Simulation summary

Task: estimate the harmonic transition-state theory on RPBE//rev-vdW-DF2 result for the formation of N(CH3)2* and NH2* from (CH3)2NNH2* on ruthenium (0001) precovered with CH2CHCH2 at an areal density of 2.9 × 10¹⁴ cm⁻² (1.02 nm² cell) (remark: any barrier to entering the layer is left out; may be too fast, as any rise to the separated fragments isn't counted).
Answer: log10 of the probability of reaction per impinging gas molecule at 300 °C, provided the layer does not block it -15.0

Q: What does harmonic transition-state theory on RPBE//rev-vdW-DF2 give for the reaction O2* → 2 O* on Rh(211) precovered with 5.6 Cl per nm² (1.07 nm² cell) (remark: any barrier to entering the layer is left out; the saddle is mainly another motion than the bond's breaking)?
A: The log10 of the probability of reaction per impinging gas molecule at 300 °C, provided the layer does not block it is -5.8.